Compound, Space group, System, Functional, Remark, Result
RuCl2(CO)3 adsorbed on Al/Ru-terminated RuAl(110), -, -, rev-vdW-DF2, this method missed its lab check, "chemisorption or physisorption energy (negative if bound) -4.90 eV; formation energy E_f with respect to solid ruthenium and gaseous CH4, H2O, HCl and H2 1.13 eV"
a-SiOCN containing 11 at.% H (Si40O40N18C10H14 cell), -, "reaction Si-N + CH3OH → Si-OCH3 + H-N of one molecule with one Si-N bond, at the transition state, for one typical 1.72 Å Si–N bond, with the attacked Si bonded to 2 O and 2 N and the leaving N to 3 Si at 122° and 127° to the bond", r2SCAN+rVV10, the glass is a bond-switching model; other bonds change too; the attacked bond doesn't fully break, attacked-Si Bader charge 3.18 e; Bader charge of the leaving nitrogen -2.15 e; Bader charge of the oxygen from the molecule -1.33 e; q_Bader(transferred H) 0.52 e
fluorinated rutile SnO2 (110) facet with 9.3 × 10¹⁴ F atoms/cm², -, "reaction Sn(acnac)2* + 2 F* → Sn vacancy + SnF2(acnac)2(g) (acnac = 4-iminopent-2-en-2-olate) at a top Sn atom (originally bonded to 5 O and 1 F), surface area of 1.29 nm² per cell", RPBE//r2SCAN+rVV10, not checked against measurements; a state may be metastable; crowded by its periodic images; sensitive to the slab's thickness, energy cost of releasing the etch product from the surface into the gas phase 0.19 eV
the product complex of the gas-phase ligand exchange AlH(CH3)2 + SiF4 → AlH(CH3)F + SiF3CH3, -, singlet, ωB97M-V//ωB97X-D3(BJ), not checked against measurements, enthalpy at 298 K with respect to the infinitely separated reactants -114.3 kJ mol⁻¹
a-GaZnO (Ga:Zn = 5:1), -, "O atom (bonded to 2 Ga and 1 Zn; 3.98 Å from the defect) at interstitial H (charge +1; as a hydroxyl; nearest metals Ga at 2.3 Å, Zn at 2.3 Å, Ga at 2.7 Å, Ga at 3.0 Å and Ga at 3.6 Å)", HSE06 on r2SCAN geometries, such values missed their lab check; a learned potential made the glass, oxygen-17 quadrupolar coupling C_Q 5.82 MHz
bare Ru(0001), -, "C atom (in C9H15Pt; bonded to H, 2 C and Pt, and to Ru of the surface; C-C 1.46 to 1.48 Å, C-Pt 2.42 Å, C-surface Ru 2.24 Å; one of 2 alike) of the adsorbed product of the step Pt(MeCp)Me3 → C9H15Pt* + H* (Pt(MeCp)Me3 dissociates at a C-H bond of the ring's methyl), coverage 0.99 per nm²", PBEsol ΔSCF on r2SCAN+rVV10 geometries, not checked against measurements; the product may have lower forms, "core-level C 1s binding-energy shift (relative to C bonded to H, 2 C and Pt in gaseous Pt(MeCp)Me3, C-C 1.43 Å, C-Pt 2.33 Å, after adding the adsorbate-free surface's work function) -0.20 eV"
anatase TiO2, I41/amd, "Zn on Ti's site, net spin 1 μB at charge +1 and 0 μB at charge 0", HISS, the same atoms are lower as another defect; such values missed their lab check, "Franck–Condon relaxation energy in charge state +1 after a vertical transition from charge state 0 1.62 eV; Huang–Rhys factor in charge state +1, starting from the geometry of charge state 0 36; 1D effective phonon energy ħΩ, charge +1, +1/0 CCD 40 meV; Franck–Condon relaxation energy in charge state 0 after a vertical transition from charge state +1 1.70 eV; Huang–Rhys factor in charge state 0, starting from the geometry of charge state +1 35; 1D effective phonon energy ħΩ, charge 0, +1/0 CCD 45 meV"
monoclinic hafnium dioxide, -, "complex of interstitial H and a Ba dopant on a Hf site, charge -3, on the O site with 3 Hf at 2.04 to 2.14 Å, atom: Ba with 7 O at 2.37 to 2.70 Å and 1 H at 2.57 Å, part of the defect", DFT (r2SCAN), -, net Bader charge on Ba in the ground state 1.54 e
Ni(dmap)2 adsorbed on Ni/Si-terminated NiSi(111) precovered with 13.0 Si per nm², -, "1.54 nm² cell, dmap: 1-dimethylamino-2-propoxide", RPBE//rev-vdW-DF2, the same calculation in rev-vdW-DF2 missed its lab check on clean surfaces; an adsorbed state may be short-lived; the search may have missed a lower arrangement of the layer; the clean surface was searched harder than the layer; it binds differently on the clean surface, change in adsorption energy relative to the clean surface (positive = weaker binding) 2.47 eV
second transition state in the aqueous cleavage of the Ti-N bond of Ti(OH)3-NHTi(OH)3 (a cluster model of the oxidised surface of a nitride of Ti) by HF2⁻, -, "3 further explicit waters, etchant at 1 mol/L, a path on which the metal first binds the new group; at this point: Ti-F forms", B3LYP-D4/C-PCM, -, imaginary frequency magnitude 85 cm-1; ∠(incoming group···central atom–leaving group) 73 deg
cubic yttrium(III) oxide, -, "Cu dopant on an Y site, Q = 0, S = 1, Y site, CN 6, avg. d(Y–O) = 2.28 Å, ~S6", DD-PBE0 on HSE06 geometries, -, N↑ − N↓ summed over all Cu atoms 0.99 electrons; N↑ − N↓ summed over all O atoms 1.00 electrons; N↑ − N↓ summed over all Y atoms 0.01 electrons
homogeneous gas reaction in which Pt(PF3)3 oxidatively adds CH4 to afford PtH(CH3)(PF3)3, -, -, transition-state theory with Eckart tunneling on PBE0-D3(BJ)//ωB97X-D3(BJ), the same calculation in ωB97M-V missed its lab check on rates; may be far slower at low pressure, log10 of the bimolecular rate constant in cm³/(molecule·s) at 100 °C (high-pressure limit) -30.6; log10 of the bimolecular rate constant in cm³/(molecule·s) at 200 °C (high-pressure limit) -26.8; log10 of the bimolecular rate constant in cm³/(molecule·s) at 300 °C (high-pressure limit) -24.4; log10 of the bimolecular rate constant in cm³/(molecule·s) at 400 °C (high-pressure limit) -22.6
amorphous In-Ga-Zn oxide (In:Ga:Zn = 3:2:1), -, "O atom (neighbours Ga at 1.91 Å (which has 3 O), Ga at 2.06 Å (6 O), In at 2.16 Å (4 O), In at 2.29 Å (6 O); 3.27 Å from the defect) at an O vacancy holding one H (charge -1; as H on metal; the missing O was bonded to 1 In, 2 Ga and 1 Zn; nearest metals Ga at 1.8 Å, In at 1.9 Å, Ga at 2.3 Å, Zn at 2.3 Å and Ga at 3.5 Å)", HSE06 on r2SCAN geometries, "such values missed their lab check; a learned potential made the glass; metals trap two of the electrons, and in HSE06 such forms are almost never as stable as charge +1", oxygen-17 quadrupolar coupling C_Q 2.89 MHz; quadrupolar asymmetry 0.21
zinc-blende SiGe, -, "Cr dopant on a Si site, an ordered alloy, charge 0, spin 1, about Td symmetry, nucleus: Cr with 4 Ge at 2.48 Å, part of the defect and with the most spin", hybrid DFT (HSE06), may be spin-contaminated, Voronoi atomic spin population ρ 3.565 electrons; local s-channel spin population (PAW-sphere projection) 0.045 electrons; p-projected spin magnetization within the atom's PAW sphere -0.037 electrons; atomic d spin population ρd (PAW sphere) 3.395 electrons
amorphous In-Ga oxide (In:Ga = 2:1), -, "In atom (bonded to 6 O; to 4 O without the defect; 2.80 Å from the defect) at interstitial H (charge +1; as a hydroxyl; nearest metals In at 2.6 Å, In at 2.8 Å, In at 2.8 Å, Ga at 3.3 Å and In at 3.6 Å)", DFT (r2SCAN), "such values missed their lab check, which had only other elements; a learned potential made the glass", ¹¹⁵In quadrupolar coupling constant C_Q -191 MHz; quadrupolar asymmetry 0.73
tantalum disilicide, P6222, "Sb diffusion via vacancies, Si sublattice, paired with V_Si, rich limits at the elemental references or the onset of spontaneous vacancy formation, other compounds not considered", RPBE on r2SCAN geometries, the same calculation in r2SCAN missed its lab check; diffusion in real samples may be far faster, Ta-rich activation energy for diffusion via equilibrium vacancies 1.65 eV; Si-rich activation energy for diffusion via equilibrium vacancies 2.32 eV
Si(110) covered with hydrogen except at the reacting site, -, "band of the symmetric Sn-H stretch of SnH3 bonded to Si (one mode per cell) at the reacting site after the step SnH4(g) → SnH3* + H* (at two bonded surface atoms (bare Si and bare Si)), in-plane cell area of 1.3 nm²", rev-vdW-DF2, the product may have lower forms, mean bond length ⟨r⟩ of the stretching bonds 1.729 Å
an O vacancy holding one H in amorphous In-W-Zn oxide (In:W:Zn = 3:1:2), -, mean over sites, HSE06 (relaxed in HSE06), "a learned potential made the glass; not checked against measurements; leaves out levels buried in the valence band, so may be too shallow", "ε_def − E_CBM (occupied Kohn-Sham level), q = -1 -1.59 eV"
SiMe3(NHSiMe3) adsorbed on bare bixbyite In2O3(111), -, "coverage 0.56 per nm², intact", r2SCAN+rVV10, "at best metastable, as a reacted form is lower in r2SCAN+rVV10", adsorbate net charge from Bader analysis 0.06 e; VL shift upon adsorption -0.64 eV
gallium mononitride, -, "complex of a Cd dopant on a Ga site and a B dopant on a Ga site, charge 0, spin 1/2, about C1 symmetry, nucleus: Ga with 4 N at 1.91 to 2.04 Å, 2.04 Å from the atom with the most spin", hybrid DFT (HSE06), -, ⁶⁹Ga quadrupole coupling constant 24.5 MHz; η_EFG 0.45; Voronoi atomic spin population ρ -0.006 electrons; local s-channel spin population (PAW-sphere projection) -0.004 electrons; p-projected spin magnetization within the atom's PAW sphere -0.009 electrons; atomic d spin population ρd (PAW sphere) 0.007 electrons
"layered hexagonal phase of Al0.67Sc0.33N with an yttrium cation fraction of 16.7%, constrained to stay flat", -, "+2% biaxial strain relative to the wurtzite phase's (0001) plane, one Al24Sc16Y8N48 SQS cell", DFT (LDA), not checked against measurements, energy relative to the wz film 55.8 meV per formula unit
W(110) with no preadsorbed species, -, "band of the Mo-O stretch of O bonded to Mo and two W (mixed with the symmetric W-O stretch of O bonded to Mo and two W; one mode per cell) at the reacting site after the step MoO2Cl2 → MoO2Cl* + Cl*, in-plane cell area of 1.1 nm²", DFT-PBEsol, the product may have lower forms, mean bond length ⟨r⟩ of the stretching bonds 1.950 Å
columbium, Im-3m, interstitial Mn diffusion, DFT (r2SCAN), -, Bader charge on Mn at the saddle point -0.88 e; m_Mn at the TS 1.02 μB; transition-state relaxation volume 17.6 Å³; shortest Mn-Nb interatomic distance at the saddle point 2.12 Å
non-crystalline In–Ga–Zn oxide with [In]:[Ga]:[Zn] = 2:1:2, -, "Ga atom (bonded to 4 O; 3.55 Å from the defect) (the higher in coupling of 2 such) at an O vacancy with one H 2.2 Å away (charge -1; as H on metal; the missing O was bonded to 2 In and 1 Zn; the metals nearest to the vacant site are Zn at 1.7 Å, In at 2.0 Å, In at 2.4 Å, Zn at 2.9 Å and Ga at 3.5 Å)", LAK on r2SCAN geometries, "such values missed their lab check; a learned potential made the glass; metals trap two of the electrons, and in HSE06 such forms are almost never as stable as charge +1", nuclear quadrupole coupling constant C_Q of ⁷¹Ga 21.7 MHz
alpha-Al2O3, R-3c, "Hf on Al's site next to Hf on Al's site, charge -1, spin 1/2, about Ci symmetry, nucleus: Hf with 6 O at 2.07 to 2.21 Å, part of the defect and with the most spin, mean of 2 alike", r2SCAN on HSE06 geometries, -, Voronoi atomic spin population ρ 0.313 electrons
gas-phase IrF6 + Ga(CH3)3 ligand-exchange product complex before dissociation into Ir(CH3)F5 and Ga(CH3)2F, -, quartet PES, ωB97X-D3(BJ), -, Nα − Nβ on the first reactant fragment 2.03
hexagonal lanthanum(III) oxide, P-3m1, "complex of an O-site vacancy and a F dopant on an O site, charge -1, spin 1, on the O site with 6 La at a mean 2.73 Å and the O site with 4 La at a mean 2.39 Å, about Cs symmetry", hybrid DFT (HSE06), -, N↑ − N↓ summed over all F atoms 0.04 electrons; N↑ − N↓ summed over all La atoms 1.29 electrons; N↑ − N↓ summed over all O atoms 0.67 electrons
fluorinated monoclinic HfO2(-111) surface at a F coverage of 18.3 nm⁻², -, "reaction Hf(acac)3* + F* → Hf vacancy + HfF(acac)3(g) at a top Hf atom (originally bonded to 6 F; already out on the surface, 6.3 Å from its lattice site), surface: rebuilt, cell area: 1.31 nm²", HSE06-D3(BJ)//r2SCAN+rVV10, "not checked against measurements; crowded by its periodic images; the surface has many rebuilt forms, and lower ones may exist; the surface is metastable, as it has a lower form", energy cost of releasing the etch product from the surface into the gas phase 4.27 eV
bare (111)-oriented silver surface, -, "ordered monolayer of the phosphonic acid C11H26NO3P (R-PO(OH)2 → RPO3H* + ½ H2, R = 11-aminoundecyl), 3.97 × 10¹⁴ molecules/cm², 2 per cell", BEEF-vdW on rev-vdW-DF2 geometries, this kind of calculation missed its lab check; such changes were mostly too negative, Φ_coated − Φ_uncoated -0.87 eV
moly disilicide, I4/mmm, "freestanding 1.17 nm (001) film, conduction along [110] at 300 K, slab of 9 atomic layers cleaved to leave Si 1.29 Å above the underlying Mo plane on each face, ordered array of 9.7 N adatoms per nm² on the upper face", DFT (r2SCAN), not checked against measurements, ballistic conductance per unit width 6.19 G₀/nm; ballistic conductance per unit area 0.409 ×10¹⁵ S/m²; specific ballistic conductance (G/A) divided by its bulk value 3.63; σ/σ_bulk in the constant relaxation time approximation with τ = τ_bulk 2.70; fraction of the adsorbate-free film's ballistic conductance along the same lattice direction 1.79
α-cristobalite SiO2(101) surface with 4.9 single silanol groups per nm², -, "Br atom (in BBr2; bonded to B; one of 2 alike) of the adsorbed product of the step O-H* + BBr3 → O-BBr2* + HBr, adsorbed at a surface density of 0.61 × 10¹⁴ per cm²", PBEsol ΔSCF on r2SCAN+rVV10 geometries, not checked against measurements; the product may have lower forms, chemical shift ΔEb of the bromine 3d5/2 binding energy relative to bromine bonded to boron in BBr3 vapour -0.89 eV
a free-standing (110) film of 6 cation layers cut from tetragonal (P42/nmc) ZrO2, -, "indexed on a 3.6 × 3.6 × 5.2 Å cell, with 1 HCl taken up on each face per 26 Å² cell", HSE06 on r2SCAN+rVV10 geometries, not checked against measurements; it may have no barrier to the lower form; only metastable, "specific surface energy (mean of both faces, relative to the crystal and free HCl at 0 K) 0.81 J/m²; excess energy over the bulk monoclinic (P21/c) polymorph and free HCl molecules at 0 K 317.6 meV per cation"